1. α-cristobalite SiO2(101) with 4.9 Q3 silanols (single Si-OH) per nm², reaction Zn-O-H* + HfCl4 → Zn-O-HfCl3* + HCl (next cycle's ligand exchange; following O-H* + ZnMe2 → O-ZnMe* + CH4 and then O-ZnMe* + H2O → O-Zn(OH)* + CH4; the grafted Zn is bonded to one O and one OH of the surface), 1.63 nm² surface cell: r2SCAN+rVV10 net Bader charge of the reacting O atom at the saddle point -1.23 e, net Bader charge of the reacting H atom at the saddle point 0.52 e, net Bader charge of the reacting Hf atom at the saddle point 2.46 e, net Bader charge of the reacting Cl atom at the saddle point -0.62 e